{"compound": "VSb2Se4", "space_group": "C2/m", "method": "r2SCAN+rVV10", "lattice constant a [Å]": 13.00, "lattice constant b [Å]": 3.927, "lattice constant c [Å]": 15.71}
{"compound": "Fe2P2O7", "space_group": "C2/m", "system": "point defect Si_P, sublattice concentration 1/6", "method": "DFT (r2SCAN)", "remark": "doubtful: the cells may differ in a second way, such as a distortion that only some of them made, so their differences needn't come from the stated change", "lattice constant a [Å]": 6.534, "lattice constant b [Å]": 8.407, "lattice constant c [Å]": 4.501, "change in volume per atom [%]": -0.222}